crystal; system; functional; remark; IR intensity per cell summed over both in-plane directions [km/mol]
α-cristobalite SiO2(101) with 4.9 single silanols per nm²; "band of the bend of OH bonded to Si (mixed with the Si-O stretch of OH bonded to Si; motion of the slab's own bonds; the lower in wavenumber of 2 such; 2 modes per cell) at the reacting site before the step O-Hf(C5H5)(OH)2* + H2O → O-Hf(OH)3* + CpH (earlier: HfCp(NMe2)3 binds at O-H and loses NMe2 as HNMe2, then H2O replaces the grafted group's NMe2 with OH, releasing HNMe2 (twice)), 1.6 nm² cell"; DFT-PBEsol; "not checked against measurements; rough, from few k-points"; 100